Computed values

- hydrogen-terminated 4H-SiC(11-20) surface, neutral Al atom on Si's site, in-plane supercell area 1.07 nm²: rev-vdW-DF2//r²SCAN+rVV10 (remark: r2SCAN+rVV10 missed its lab check) segregation energy from the fifth atomic layer to the top atomic layer (negative if favourable) 0.34 eV, segregation energy from the fifth atomic layer to the second atomic layer (negative if favourable) 0.10 eV, segregation energy, E(atomic layer 3) − E(atomic layer 5) 0.00 eV, segregation energy from the fifth atomic layer to the fourth atomic layer (negative if favourable) 0.01 eV, segregation energy from the fifth atomic layer to the top atomic layer, with that site's H gone to the gas as ½ H2 (negative if favourable) -0.56 eV